DFT results

r2SCAN+rVV10 gives K$_2$BaCdP$_2$ [Pmc2$_1$, No. 26] a density of 3.82 g/cm³, an energy above competing phases of -2 meV/atom and a cohesive energy of 2.80 eV/atom.
DFT (r2SCAN) gives La$_3$Mg$_7$Ir$_4$ [C2/m, No. 12] a density of 7.46 g/cm³, an energy above competing phases of 35 meV/atom, a cohesive energy of 4.23 eV/atom and a states at Fermi level of 0.39 per eV per atom.
DFT (r2SCAN) gives Fe$_5$Co [Cmmm, No. 65] a density of 8.13 g/cm³, an energy above competing phases of 5 meV/atom, a cohesive energy of 4.76 eV/atom and a states at Fermi level of 0.54 per eV per atom.
r2SCAN+U predicts that Zn$_3$MnS$_4$ [I$\bar{4}$2m, No. 121] has a density of 3.88 g/cm³ and an energy above competing phases of 12 meV/atom.
DFT (r2SCAN) predicts that Ag2MgSnS4 [P-42m] has a density of 4.24 g/cm³, an energy above competing phases of 22 meV/atom and a cohesive energy of 3.47 eV/atom.
r2SCAN+U gives MgV2O6 [C2/c] a density of 3.04 g/cm³ and an energy above competing phases of -11 meV/atom.
DFT (r2SCAN) gives warwickite-type MgScO(BO$_3$) a density of 3.35 g/cm³, an energy above competing phases of -11 meV/atom and a cohesive energy of 6.55 eV/atom. Experimentally, it has a density of 3.325 g/cm³ (warwickite, X-ray diffraction).
r2SCAN+rVV10 predicts that Na$_2$VS$_2$F [P$\bar{3}$m1, No. 164] has a density of 3.13 g/cm³, an energy above competing phases of 22 meV/atom and a cohesive energy of 4.24 eV/atom.
DFT (r2SCAN) gives β-PdCu a density of 10.67 g/cm³, an energy above competing phases of -15 meV/atom, a cohesive energy of 4.12 eV/atom and a states at Fermi level of 0.55 per eV per atom.
DFT (r2SCAN) predicts that BiGe$_4$Te$_5$ [R$\bar{3}$m, No. 166] has a density of 6.81 g/cm³, an energy above competing phases of 139 meV/atom, a cohesive energy of 2.90 eV/atom and a states at Fermi level of 0.44 per eV per atom.
DFT (r2SCAN) gives Zr$_8$C$_3$N$_4$ [C2/m, No. 12] a density of 6.82 g/cm³, an energy above competing phases of 24 meV/atom, a cohesive energy of 7.33 eV/atom and a states at Fermi level of 0.18 per eV per atom.
DFT (r2SCAN) gives hcp Fe [P63/mmc] a density of 7.62 g/cm³, a cohesive energy of 4.50 eV/atom and a states at Fermi level of 1.037 per eV per atom. Experimentally, it has a density of 8.28 g/cm³ (ϵ (hcp), 300 K, high-pressure phase, extrapolated to zero pressure). Experimentally, Fe (Im-3m) has a cohesive energy of 4.28 eV per atom (0 K).
DFT (r2SCAN) gives Ba$_5$InI$_4$ [I4/m, No. 87] a density of 4.81 g/cm³, an energy above competing phases of -6 meV/atom, a cohesive energy of 3.18 eV/atom and a states at Fermi level of 0.33 per eV per atom.
DFT (r2SCAN) predicts that Sc$_4$AsTe$_3$ [Pm$\bar{3}$m, No. 221] has a density of 5.47 g/cm³, an energy above competing phases of 126 meV/atom, a cohesive energy of 4.54 eV/atom and a states at Fermi level of 0.61 per eV per atom.
DFT (r2SCAN) predicts that Pt$_2$Al$_3$ [P$\bar{3}$m1, No. 164] has a density of 9.82 g/cm³, an energy above competing phases of -59 meV/atom, a cohesive energy of 5.51 eV/atom and a states at Fermi level of 0.17 per eV per atom. In experiments on Pt2Al3 (phase not stated), the density is 9.862 g/cm³ (phase stable below 1794 K, X-ray).
DFT (PBEsol) predicts that Zr$_3$Ni$_4$As$_4$ [Pm, No. 6] has a density of 7.74 g/cm³, an energy above competing phases of 46 meV/atom and a states at Fermi level of 0.25 per eV per atom.
DFT (r2SCAN) predicts that TaPd$_9$Sn$_2$ [P4/mmm, No. 123] has a density of 12.09 g/cm³, an energy above competing phases of 3 meV/atom, a cohesive energy of 4.78 eV/atom and a states at Fermi level of 0.26 per eV per atom.
DFT (r2SCAN) gives La$_5$Pt$_2$ [C2/c, No. 15] a density of 8.13 g/cm³, an energy above competing phases of 16 meV/atom, a cohesive energy of 5.22 eV/atom and a states at Fermi level of 1.09 per eV per atom.
r2SCAN+U predicts that Ca2TaMoO6 [P21/m] has a density of 6.14 g/cm³ and an energy above competing phases of -13 meV/atom.
optB86b-vdW gives La$_2$BiN [P4/nmm, No. 129] a density of 7.63 g/cm³, an energy above competing phases of -46 meV/atom and a states at Fermi level of 0.12 per eV per atom.
r2SCAN+rVV10 predicts that Hg$_3$BeS$_4$ [I$\bar{4}$2m, No. 121] has a density of 6.95 g/cm³, an energy above competing phases of 52 meV/atom and a cohesive energy of 2.74 eV/atom.
DFT (r2SCAN) gives LiMg$_3$Pb$_2$ [Ibam, No. 72] a density of 5.78 g/cm³, an energy above competing phases of 50 meV/atom, a cohesive energy of 2.24 eV/atom and a states at Fermi level of 0.30 per eV per atom.
DFT (r2SCAN) predicts that LuSe2 [C2/m] has a density of 6.82 g/cm³, an energy above competing phases of 62 meV/atom and a cohesive energy of 4.81 eV/atom.
DFT (r2SCAN) gives BiPdS [P2$_1$3, No. 198] a density of 9.03 g/cm³, an energy above competing phases of -5 meV/atom, a cohesive energy of 3.51 eV/atom and a states at Fermi level of 0.34 per eV per atom.
DFT (r2SCAN) gives Ba$_2$LaCu$_3$O$_7$ [Pmmm, No. 47] a density of 6.64 g/cm³, a cohesive energy of 5.07 eV/atom and a states at Fermi level of 0.231 per eV per atom.
DFT (r2SCAN) predicts that CdZnAlSbTe$_2$ [Cm, No. 8] has a density of 5.21 g/cm³, an energy above competing phases of 18 meV/atom and a cohesive energy of 2.65 eV/atom.
DFT (r2SCAN) predicts that BaSr$_5$O$_6$ [C2/m, No. 12] has a density of 5.20 g/cm³, an energy above competing phases of 16 meV/atom and a cohesive energy of 5.26 eV/atom.
r2SCAN+rVV10 gives InSbS4 [P2/m] a density of 4.38 g/cm³, an energy above competing phases of 66 meV/atom and a cohesive energy of 3.36 eV/atom.
r2SCAN+rVV10 gives As$_2$TeSe$_2$ [C2/m, No. 12] a density of 5.55 g/cm³, an energy above competing phases of 2 meV/atom and a cohesive energy of 2.90 eV/atom.
r2SCAN+rVV10 predicts that Sb2AsS2 [C2/m] has a density of 5.18 g/cm³, an energy above competing phases of -9 meV/atom and a cohesive energy of 3.19 eV/atom. As measured, it has a density of 5.21 g/cm³ (pääkkönenite, calculated from X-ray cell).
DFT (r2SCAN) gives half-Heusler HfNiSn a density of 10.54 g/cm³, an energy above competing phases of -199 meV/atom and a cohesive energy of 5.44 eV/atom. Measurements on HfNiSn (F-43m) find a density of 10.5 g/cm³ (AgAsMg type, powder, X-ray density).
r2SCAN+D4 predicts that SiSe [Cmcm, No. 63] has a density of 3.59 g/cm³ and an energy above competing phases of 49 meV/atom.